| Crystal | Space group | Case | Functional | Theoretical Eg [eV] |
|---|---|---|---|---|
| HgCdTe2 | Cm | - | HSE | 0.67 |
| CaAs2O6 | P-31m | - | HSE | 5.71 |
| MgTi2Ir | Fm-3m | same cell size and shape as MgSc2Ir | optB88-vdW | 0.00 |
| SnMgSe2 | P63mc | - | HSE | 1.47 |